| Compound | Case | Functional | Remark | Energy of incorporation, negative when favorable [eV] |
|---|---|---|---|---|
| clean Ge(001)-2×1 | reaction Sb (adatom) + Ge (top layer) → Sb (top layer) + Ge (adatom) (incorporation of an adatom), 2.56 nm² cell | rev-vdW-DF2//r²SCAN+rVV10 | not checked against measurements | -0.30 |
| clean As-terminated Si(001)-(2×1) | reaction P (adatom) + As (top layer) → P (top layer) + As (adatom) (incorporation of an adatom), cell cross-section 2.36 nm² parallel to the surface | rev-vdW-DF2//r²SCAN+rVV10 | not checked against measurements | -0.26 |